Computed values

Calculations on the aqueous cleavage of the Ge-S bond of Ge(OH)3-SGeH3 (a cluster model of sulfur-passivated germanium) by HCl (3 further explicit waters, etchant at 1 mol/L, its parts already together, associative path) with ωB97M-V/SMD//B3LYP-D4 (remark: this method missed its lab check; the change with temperature is unreliable) yield a maximum Gibbs energy rise from the reactants or any minimum to a later transition state at 80 °C of 84.4 kJ mol⁻¹ and a log10 of the per-bond transition state theory rate in s⁻¹ at 80 °C with 1 M preformed etchant complex of 0.4.
With ωB97M-V/SMD//B3LYP-D4, we obtain for water-induced In–Sb bond scission in aqueous In(OH)$_2$(H$_2$O)-SbH$_2$ (a molecular model of InSb) (3 further explicit waters, in pure water, hydrolysis) (remark: this method missed its lab check; the change with temperature is unreliable; the metal has fewer neighbors than in many solids, so may react far more easily than its film; the metal may hold too few waters; ωB97M-V's barriers on metals are below measured ones) a maximum Gibbs energy rise from the reactants or any minimum to a later transition state at 80 °C of 136.6 kJ mol⁻¹, a lg(k/s⁻¹) per bond from Eyring theory in pure H2O at 80 °C of -7.3, a maximum Gibbs energy rise from the reactants or any minimum to a later transition state at 160 °C of 151.7 kJ mol⁻¹ and a lg(k/s⁻¹) per bond from Eyring theory in pure H2O at 160 °C of -5.3.
Calculations on the aqueous reaction in which the HO$_2$⁻ anion oxidizes the germanium–silicon bond of the SiGe model cluster Ge(SiH$_3$)(OH)$_2$-SiH$_3$ (2 further explicit waters, etchant at 1 mol/L, multistep oxidation) with ωB97M-V/SMD//B3LYP-D4 (remark: this method missed its lab check; the change with temperature is unreliable; another path, with a much lower barrier, may be taken instead; ωB97M-V's barriers for Ge and SiGe are far above those from measured etch rates) yield a maximum Gibbs energy rise from the reactants or any minimum to a later transition state at 80 °C of 44.5 kJ mol⁻¹ and a common logarithm of the transition-state theory (TST) rate per bond per second in 1 molar etchant at 80 °C of 6.3.
Calculations on the aqueous cleavage of the Si-O bond of SiF3-OH by OH⁻ (3 further explicit waters, etchant at 1 mol/L, associative path) with ωB97M-V/SMD//B3LYP-D4 (remark: this method missed its lab check; the change with temperature is unreliable) yield a maximum Gibbs energy rise from the reactants or any minimum to a later transition state at 80 °C of 69.0 kJ mol⁻¹ and a common logarithm of the transition-state theory (TST) rate per bond per second in 1 molar etchant at 80 °C of 2.7.
With ωB97M-V/SMD//B3LYP-D4, we obtain for the wet-etch step in which H$_3$PO$_4$ and H$_3$O⁺ in water jointly break the Si-O bond of the SiO$_2$ cluster model Si(OH)$_3$-OSiH$_3$ (3 further explicit waters, etchant at 1 mol/L, its parts already together, associative path) (remark: this method missed its lab check; the change with temperature is unreliable; a lower path may exist) a maximum Gibbs energy rise from the reactants or any minimum to a later transition state at 80 °C of 78.9 kJ mol⁻¹, a log10 of the per-bond transition state theory rate in s⁻¹ at 80 °C with 1 M preformed etchant complex of 1.2, a maximum Gibbs energy rise from the reactants or any minimum to a later transition state at 160 °C of 95.9 kJ mol⁻¹ and a log10 of the per-bond transition state theory rate in s⁻¹ at 160 °C with 1 M preformed etchant complex of 1.4.
With ωB97M-V/SMD//B3LYP-D4, we obtain for the aqueous cleavage of the Si-C bond of Si(OH)3-C≡CH (a cluster model of a low-k film, as made or after a plasma) by HF (3 further explicit waters, etchant at 1 mol/L, associative path) (remark: this method missed its lab check; the change with temperature is unreliable) a maximum Gibbs energy rise from the reactants or any minimum to a later transition state at 80 °C of 91.3 kJ mol⁻¹ and a common logarithm of the transition-state theory (TST) rate per bond per second in 1 molar etchant at 80 °C of -0.6.
Calculations on the aqueous cleavage of the Si-C bond of SiF3-CH3 (a cluster model of a low-k organosilicate) by water (3 further explicit waters, in pure water, associative path) with ωB97M-V/SMD//B3LYP-D4 (remark: this method missed its lab check; the change with temperature is unreliable) yield a maximum Gibbs energy rise from the reactants or any minimum to a later transition state at 80 °C of 162.2 kJ mol⁻¹, a lg(k/s⁻¹) per bond from Eyring theory in pure H2O at 80 °C of -11.1, a maximum Gibbs energy rise from the reactants or any minimum to a later transition state at 160 °C of 175.9 kJ mol⁻¹ and a lg(k/s⁻¹) per bond from Eyring theory in pure H2O at 160 °C of -8.3.
Calculations on the breaking of the W-O bond in a cluster model of WO$_3$, WO$_2$(OH)-OWO$_2$OH, on reaction with OH⁻ in the aqueous phase (6 further explicit waters, etchant at 1 mol/L, hydrolysis) with ωB97M-V/SMD//B3LYP-D4 (remark: this method missed its lab check; the change with temperature is unreliable; the metal has fewer neighbors than in many solids, so may react far more easily than its film; the metal may hold too few waters; ωB97M-V's barriers on metals are below measured ones; forms with a further bridge, which can be much lower, were left out) yield a maximum Gibbs energy rise from the reactants or any minimum to a later transition state at 80 °C of 16.4 kJ mol⁻¹ and a common logarithm of the transition-state theory (TST) rate per bond per second in 1 molar etchant at 80 °C of 10.4.
Calculations on aqueous Si-Si bond breaking by H2O with the aid of 1,2-diaminoethane for silicon modeled as a Si(SiH$_3$)F$_2$-SiH$_3$ cluster (3 further explicit waters, etchant at 1 mol/L, associative path) with ωB97M-V/SMD//B3LYP-D4 (remark: this method missed its lab check; the change with temperature is unreliable) yield a maximum Gibbs energy rise from the reactants or any minimum to a later transition state at 80 °C of 43.0 kJ mol⁻¹ and a common logarithm of the transition-state theory (TST) rate per bond per second in 1 molar etchant at 80 °C of 6.5.
Calculations on the aqueous-phase Si–O bond-breaking reaction between H$_3$PO$_4$ and Si(OH)F$_2$-OH (3 further explicit waters, etchant at 1 mol/L, associative path) with ωB97M-V/SMD//B3LYP-D4 (remark: this method missed its lab check; the change with temperature is unreliable) yield a maximum Gibbs energy rise from the reactants or any minimum to a later transition state at 80 °C of 45.3 kJ mol⁻¹, a common logarithm of the transition-state theory (TST) rate per bond per second in 1 molar etchant at 80 °C of 6.2, a maximum Gibbs energy rise from the reactants or any minimum to a later transition state at 160 °C of 62.1 kJ mol⁻¹ and a common logarithm of the transition-state theory (TST) rate per bond per second in 1 molar etchant at 160 °C of 5.5.
With ωB97M-V/SMD//B3LYP-D4, we obtain for the aqueous cleavage of the Si-H bond of SiH(SiH3)2-H (a cluster model of silicon) by water (1 further explicit water, in pure water, direct path with no adduct) (remark: this method missed its lab check; the change with temperature is unreliable) a maximum Gibbs energy rise from the reactants or any minimum to a later transition state at 80 °C of 172.8 kJ mol⁻¹, a lg(k/s⁻¹) per bond from Eyring theory in pure H2O at 80 °C of -12.7, a maximum Gibbs energy rise from the reactants or any minimum to a later transition state at 160 °C of 185.0 kJ mol⁻¹ and a lg(k/s⁻¹) per bond from Eyring theory in pure H2O at 160 °C of -9.4.
Calculations on the aqueous cleavage of the Si-O bond of Si(OH)3-OSiH3 (a cluster model of SiO2) by water (no further explicit waters, etchant at 1 mol/L, associative path) with ωB97M-V/SMD//B3LYP-D4 (remark: this method missed its lab check; the change with temperature is unreliable) yield a maximum Gibbs energy rise from the reactants or any minimum to a later transition state at 80 °C of 149.1 kJ mol⁻¹, a lg(k/s⁻¹) per bond from Eyring theory in pure H2O at 80 °C of -9.2, a maximum Gibbs energy rise from the reactants or any minimum to a later transition state at 160 °C of 158.0 kJ mol⁻¹ and a lg(k/s⁻¹) per bond from Eyring theory in pure H2O at 160 °C of -6.1.
With ωB97M-V/SMD//B3LYP-D4, we obtain for the wet-etch step in which HF in water breaks the B-N bond of the SiBN cluster model B(OH)$_2$-NHSiH$_3$ (3 further explicit waters, etchant at 1 mol/L, associative path) (remark: this method missed its lab check; the change with temperature is unreliable) a maximum Gibbs energy rise from the reactants or any minimum to a later transition state at 80 °C of 81.4 kJ mol⁻¹ and a common logarithm of the transition-state theory (TST) rate per bond per second in 1 molar etchant at 80 °C of 0.8.
Calculations on the aqueous-phase Ge–Ge cleavage reaction of Ge(GeH$_3$)F$_2$-GeH$_3$ (a cluster model for Ge) with HF (3 further explicit waters, etchant at 1 mol/L, direct path with no adduct) with ωB97M-V/SMD//B3LYP-D4 (remark: this method missed its lab check; the change with temperature is unreliable; ωB97M-V's barriers for Ge and SiGe are far above those from measured etch rates) yield a maximum Gibbs energy rise from the reactants or any minimum to a later transition state at 80 °C of 155.1 kJ mol⁻¹ and a common logarithm of the transition-state theory (TST) rate per bond per second in 1 molar etchant at 80 °C of -10.1.
With ωB97M-V/SMD//B3LYP-D4, we obtain for the oxidation of the Si–H bond in Si(OH)$_2$F-H by H$_2$O$_2$ in aqueous solution (3 further explicit waters, etchant at 1 mol/L, multistep oxidation) (remark: this method missed its lab check; the change with temperature is unreliable) a maximum Gibbs energy rise from the reactants or any minimum to a later transition state at 80 °C of 113.9 kJ mol⁻¹ and a common logarithm of the transition-state theory (TST) rate per bond per second in 1 molar etchant at 80 °C of -4.0.
Calculations on the H$_3$PO$_4$-induced splitting of the Si–N bond in a water-solvated silicon nitride cluster (Si(NHSiH$_3$)(NH$_2$)$_2$-NH$_2$) (3 further explicit waters, etchant at 1 mol/L, associative path) with ωB97M-V/SMD//B3LYP-D4 (remark: this method missed its lab check; the change with temperature is unreliable; ωB97M-V's Si-N barriers are far below those from measured etch rates) yield a maximum Gibbs energy rise from the reactants or any minimum to a later transition state at 80 °C of 38.1 kJ mol⁻¹, a common logarithm of the transition-state theory (TST) rate per bond per second in 1 molar etchant at 80 °C of 7.2, a maximum Gibbs energy rise from the reactants or any minimum to a later transition state at 160 °C of 38.4 kJ mol⁻¹ and a common logarithm of the transition-state theory (TST) rate per bond per second in 1 molar etchant at 160 °C of 8.3.
Calculations on Si-N bond breaking by acid hydrolysis (H$_3$O⁺ in water, Si3N4 cluster model Si(NH$_2$)$_2$F-NHSiH$_3$) (3 further explicit waters, etchant at 1 mol/L, associative path) with ωB97M-V/SMD//B3LYP-D4 (remark: this method missed its lab check; the change with temperature is unreliable; probably overstates the barrier, as another protonated group would leave first; ωB97M-V's Si-N barriers are far below those from measured etch rates) yield a maximum Gibbs energy rise from the reactants or any minimum to a later transition state at 80 °C of 36.4 kJ mol⁻¹, a common logarithm of the transition-state theory (TST) rate per bond per second in 1 molar etchant at 80 °C of 7.5, a maximum Gibbs energy rise from the reactants or any minimum to a later transition state at 160 °C of 39.7 kJ mol⁻¹ and a common logarithm of the transition-state theory (TST) rate per bond per second in 1 molar etchant at 160 °C of 8.2.
With ωB97M-V/SMD//B3LYP-D4, we obtain for HF-mediated Ge–F bond scission of [GeF$_4$-F]⁻ by water in aqueous medium (3 further explicit waters, etchant at 1 mol/L, associative path) (remark: this method missed its lab check; the change with temperature is unreliable) a maximum Gibbs energy rise from the reactants or any minimum to a later transition state at 80 °C of 65.2 kJ mol⁻¹ and a common logarithm of the transition-state theory (TST) rate per bond per second in 1 molar etchant at 80 °C of 3.2.
Calculations on the aqueous cleavage of the Ge-Si bond of Ge(OSiH3)3-SiH3 (a cluster model of SiGe under its native oxide) by water (3 further explicit waters, in pure water, direct path with no adduct) with ωB97M-V/SMD//B3LYP-D4 (remark: this method missed its lab check; the change with temperature is unreliable; ωB97M-V's barriers for Ge and SiGe are far above those from measured etch rates) yield a maximum Gibbs energy rise from the reactants or any minimum to a later transition state at 80 °C of 192.9 kJ mol⁻¹, a lg(k/s⁻¹) per bond from Eyring theory in pure H2O at 80 °C of -15.7, a maximum Gibbs energy rise from the reactants or any minimum to a later transition state at 160 °C of 206.5 kJ mol⁻¹ and a lg(k/s⁻¹) per bond from Eyring theory in pure H2O at 160 °C of -11.9.
With ωB97M-V/SMD//B3LYP-D4, we obtain for the aqueous cleavage of the Si-F bond of Si(OSiH3)3-F (a cluster model of fluorinated SiO2) by water (helped by F⁻) (3 further explicit waters, etchant at 1 mol/L, associative path) (remark: this method missed its lab check; the change with temperature is unreliable) an activation free energy at 80 °C (largest rise from the reactants or any earlier minimum, on or off the pathway) of 64.8 kJ mol⁻¹ and a common logarithm of the transition-state theory (TST) rate per bond per second in 1 molar etchant at 80 °C of 3.3.
Calculations on the wet-etch step in which aqueous HF$_2$⁻ breaks the Si-H bond of SiGeSn (modeled as the cluster Si(SiH$_3$)(SnH$_3$)(OH)-H) (3 further explicit waters, etchant at 1 mol/L, direct path with no adduct) with ωB97M-V/SMD//B3LYP-D4 (remark: this method missed its lab check; the change with temperature is unreliable; a lower path may exist) yield a maximum Gibbs energy rise from the reactants or any minimum to a later transition state at 80 °C of 130.5 kJ mol⁻¹ and a common logarithm of the transition-state theory (TST) rate per bond per second in 1 molar etchant at 80 °C of -6.4.
Calculations on the aqueous cleavage of the Si-O bond of Si(OH)3-OHf(OH)3 (a cluster model of a silicate of Hf) by H3PO4 (3 further explicit waters, etchant at 1 mol/L, associative path) with ωB97M-V/SMD//B3LYP-D4 (remark: this method missed its lab check; the change with temperature is unreliable; the metal has fewer neighbors than in many solids, so may react far more easily than its film; the metal may hold too few waters; forms with a further bridge, which can be much lower, were left out) yield a maximum Gibbs energy rise from the reactants or any minimum to a later transition state at 80 °C of 65.5 kJ mol⁻¹, a common logarithm of the transition-state theory (TST) rate per bond per second in 1 molar etchant at 80 °C of 3.2, a maximum Gibbs energy rise from the reactants or any minimum to a later transition state at 160 °C of 67.9 kJ mol⁻¹ and a common logarithm of the transition-state theory (TST) rate per bond per second in 1 molar etchant at 160 °C of 4.8.
Calculations on Hf–O bond cleavage in Hf(OH)$_2$F-OHf(OH)$_3$ (a cluster model of HfO$_2$) by H$_2$O$_2$ in aqueous solution with the reagent's O–O bond left intact (3 further explicit waters, etchant at 1 mol/L, a path on which the metal first binds the new group) with ωB97M-V/SMD//B3LYP-D4 (remark: this method missed its lab check; the change with temperature is unreliable; the metal has fewer neighbors than in many solids, so may react far more easily than its film; the metal may hold too few waters; ωB97M-V's barriers on metals are below measured ones; forms with a further bridge, which can be much lower, were left out) yield a maximum Gibbs energy rise from the reactants or any minimum to a later transition state at 80 °C of 58.6 kJ mol⁻¹ and a common logarithm of the transition-state theory (TST) rate per bond per second in 1 molar etchant at 80 °C of 4.2.
Calculations on Si–O bond cleavage in SiF$_3$-OSiH$_3$ (SiO$_2$ cluster model) by two HF molecules in aqueous solution (3 further explicit waters, etchant at 1 mol/L, its parts already together, associative path) with ωB97M-V/SMD//B3LYP-D4 (remark: this method missed its lab check; the change with temperature is unreliable) yield a maximum Gibbs energy rise from the reactants or any minimum to a later transition state at 80 °C of 38.2 kJ mol⁻¹ and a log10 of the per-bond transition state theory rate in s⁻¹ at 80 °C with 1 M preformed etchant complex of 7.2.
With ωB97M-V/SMD//B3LYP-D4, we obtain for the aqueous cleavage of the Si-O bond of Si(CH3)3-OSi(OH)3 (a cluster model of a silylated oxide or low-k film) by water (helped by HF) (3 further explicit waters, etchant at 1 mol/L, direct path with no adduct) (remark: this method missed its lab check; the change with temperature is unreliable) a maximum Gibbs energy rise from the reactants or any minimum to a later transition state at 80 °C of 115.2 kJ mol⁻¹ and a common logarithm of the transition-state theory (TST) rate per bond per second in 1 molar etchant at 80 °C of -4.2.
With ωB97M-V/SMD//B3LYP-D4, we obtain for ethylenediamine-promoted Si–O bond hydrolysis of the SiO$_2$ cluster model Si(OSiH$_3$)(OH)$_2$-OSiH$_3$ in water (3 further explicit waters, etchant at 1 mol/L, associative path) (remark: this method missed its lab check; the change with temperature is unreliable) a maximum Gibbs energy rise from the reactants or any minimum to a later transition state at 80 °C of 64.8 kJ mol⁻¹ and a common logarithm of the transition-state theory (TST) rate per bond per second in 1 molar etchant at 80 °C of 3.3.
With ωB97M-V/SMD//B3LYP-D4, we obtain for the breaking of the Si-O bond in a cluster model of SiO$_2$, Si(OH)$_2$F-OSi(OH)$_3$, on reaction with OH⁻ in the aqueous phase (2 further explicit waters, etchant at 1 mol/L, associative path) (remark: this method missed its lab check; the change with temperature is unreliable) a maximum Gibbs energy rise from the reactants or any minimum to a later transition state at 80 °C of 42.6 kJ mol⁻¹ and a common logarithm of the transition-state theory (TST) rate per bond per second in 1 molar etchant at 80 °C of 6.6.
Calculations on the aqueous cleavage of the Ge-H bond of Ge(GeH3)(OH)2-H (a cluster model of germanium) by water (3 further explicit waters, in pure water, associative path) with ωB97M-V/SMD//B3LYP-D4 (remark: this method missed its lab check; the change with temperature is unreliable; ωB97M-V's barriers for Ge and SiGe are far above those from measured etch rates) yield a maximum Gibbs energy rise from the reactants or any minimum to a later transition state at 80 °C of 157.8 kJ mol⁻¹, a lg(k/s⁻¹) per bond from Eyring theory in pure H2O at 80 °C of -10.5, a maximum Gibbs energy rise from the reactants or any minimum to a later transition state at 160 °C of 171.9 kJ mol⁻¹ and a lg(k/s⁻¹) per bond from Eyring theory in pure H2O at 160 °C of -7.8.
Calculations on the aqueous-phase Ge–Ge cleavage reaction of GeH(GeH$_3$)$_2$-GeH$_3$ (a cluster model for Ge) with HF (3 further explicit waters, etchant at 1 mol/L, direct path with no adduct) with ωB97M-V/SMD//B3LYP-D4 (remark: this method missed its lab check; the change with temperature is unreliable; ωB97M-V's barriers for Ge and SiGe are far above those from measured etch rates) yield a maximum Gibbs energy rise from the reactants or any minimum to a later transition state at 80 °C of 173.8 kJ mol⁻¹ and a common logarithm of the transition-state theory (TST) rate per bond per second in 1 molar etchant at 80 °C of -12.8.
With ωB97M-V/SMD//B3LYP-D4, we obtain for the aqueous oxidation of the Ge-Si bond of Ge(OH)3-SiH3 (a cluster model of SiGe) by H2O2 (3 further explicit waters, etchant at 1 mol/L, multistep oxidation) (remark: this method missed its lab check; the change with temperature is unreliable; ωB97M-V's barriers for Ge and SiGe are far above those from measured etch rates) a maximum Gibbs energy rise from the reactants or any minimum to a later transition state at 80 °C of 96.5 kJ mol⁻¹ and a common logarithm of the transition-state theory (TST) rate per bond per second in 1 molar etchant at 80 °C of -1.4.
Calculations on HF$_2$⁻-mediated Si–O bond scission in [SiF$_3$–OB(OH)$_3$]⁻ (borosilicate glass cluster model) in water (3 further explicit waters, etchant at 1 mol/L, associative path) with ωB97M-V/SMD//B3LYP-D4 (remark: this method missed its lab check; the change with temperature is unreliable; continuum solvation is poor at so high a charge) yield a maximum Gibbs energy rise from the reactants or any minimum to a later transition state at 80 °C of 45.3 kJ mol⁻¹ and a common logarithm of the transition-state theory (TST) rate per bond per second in 1 molar etchant at 80 °C of 6.2.
With ωB97M-V/SMD//B3LYP-D4, we obtain for the aqueous-phase reaction of F⁻/NH$_4$⁺ with the low-k OSG model cluster Si(CH$_3$)$_3$–OSiH$_3$ that breaks the Si–O bond (3 further explicit waters, etchant at 1 mol/L, its parts already together, associative path) (remark: this method missed its lab check; the change with temperature is unreliable) a maximum Gibbs energy rise from the reactants or any minimum to a later transition state at 80 °C of 91.4 kJ mol⁻¹ and a log10 of the per-bond transition state theory rate in s⁻¹ at 80 °C with 1 M preformed etchant complex of -0.6.